Computed values

According to r2SCAN, the Σ19 (532)[-111] symmetric tilt grain boundary in rock-salt TiN has a nearest-neighbour N–N spacing (minimum) of 2.49 Å, a shortest N-Ti contact of 1.95 Å and a nearest-neighbour Ti–Ti spacing (minimum) of 2.61 Å.

At the r2SCAN level, the Σ51 (117)[1-10] symmetric tilt grain boundary in rock-salt ZrN shows a nearest-neighbour N–N spacing (minimum) of 3.04 Å, a shortest N-Zr contact of 2.01 Å and a nearest-neighbour Zr–Zr spacing (minimum) of 3.06 Å.